[DFT (r2SCAN)] Zn3Zr2TiN6 (space group C2/m): mean atomic volume = 11.2 Å3/atom